DFT results

1. Cd₂MgS₂Se (Imm2, #44), under 3 GPa pressure: r²SCAN-L calculated band gap 1.83 eV
2. Sn₃S₃Se₂Te (P3m1, #156), in the Zr₃S₃Se₂Te lattice: DFT (LDA) calculated band gap 0.00 eV
3. CuNaSc₂O₄ (R3̄m, #166), 1/1 superlattice: DFT-HSE06 calculated band gap 1.75 eV
4. NaGaPbO4 (I-4): SCAN calculated band gap 1.90 eV
5. W₃TaHf₄Si₄ (I4̄2m, #121), under biaxial strain of -2.25% in the (001) plane, other dimensions fixed: optB88-vdW calculated band gap 0.00 eV
6. InB₃P₃Sb (R3m, #160): HISS (remark: doubtful) calculated band gap 0.38 eV
7. Sc2YAl2N5 (R3m): HISS calculated band gap 1.72 eV
8. Cu₂SrO₃ (Pmmn, #59): HSE12s calculated band gap 0.00 eV
9. Al2B3N5 (I-4m2), at 2 GPa: DFT-PBEsol calculated band gap 2.34 eV
10. Pd (Fm-3m), +1.6% biaxial strain in the (110) plane, other dimensions held: DFT-PBEsol calculated band gap 0.00 eV; vs lab value: unstrained Pd (Fm-3m): band gap = 0 eV (a metal, no gap)
11. GaNi₄Lu (F4̄3m, #216): LDA (VWN) calculated band gap 0.00 eV
12. VZrCrRu (P4mm), on the lattice of TaZrCrRu: OFR2 (remark: doubtful) calculated band gap 0.00 eV
13. GeS₂ (P4₂/nmc, #137): DD-RSH-CAM calculated band gap 2.76 eV; vs lab value: GeS2 (amorphous, glass): optical gap = 3.2 eV (approximate)
14. NbRb₃SeTe₃ (R3m, #160), +2.4% (0001) biaxial strain: GLLB-SC calculated band gap 2.34 eV
15. Al₂Ga₃Y (P3̄m1, #164): DFT-HSE06 calculated band gap 0.00 eV
16. GaTlCu₂Se₄ (I4̄2m, #121): DFT-r2SCAN calculated band gap 0.00 eV
17. TiHf₃Se₅Te₃ (P3m1, #156): LAK calculated band gap 0.00 eV
18. TiBaF₆ (R3̄m, #166), uniaxial strain ε = +2.4% along [112̄0]: evGW@r²SCAN calculated band gap 10.83 eV
19. NiPt₂Hf (P4/mmm, #123): sX-LDA calculated band gap 0.00 eV
20. B2 AlRh, -3% (110) biaxial strain: GW (G₀W₀@PBEsol) calculated band gap 0.00 eV
21. Na2LaInTe4 (P2/m): DFT-HSE06 calculated band gap 0.56 eV
22. RbCsZn2As2 (P-3m1): DFT-HSE06 calculated band gap 0.97 eV
23. SnPbLa₂O₆ (R3̄, #148): AM05 calculated band gap 2.42 eV
24. BiCu₂CsCl₆ (R3̄, #148), under 0.5 GPa pressure: DD-RSH-CAM calculated band gap 5.53 eV
25. AlCuSe₂ (P4₂/m, #84): optB88-vdW calculated band gap 2.37 eV; vs lab value: AlCuSe2 (I-42d): band gap = 2.6 eV
26. GaLaSiN (P4/nmm, #129): DFT-HSE06 calculated band gap 0.00 eV
27. PbCdLi₂Br₆ (R3, #146): TASK calculated band gap 4.30 eV
28. Fe₂NbZr (P4/mmm, #123): rMS-RPBEl calculated band gap 0.00 eV
29. PdNiGe (P4/nmm), -1.5% biaxial strain in the (110) plane: HSE12s calculated band gap 0.00 eV
30. Sb₂Sc₂Se₃STe₂ (Cm, #8): rVV10 calculated band gap 0.64 eV
31. Bi₃O₄Br (P4/mmm, #123): DFT-HSE06 calculated band gap 2.04 eV
32. IrCdRbBr₄Cl₂ (C2, #5), +1.2% (100) biaxial strain: ωB97X calculated band gap 8.37 eV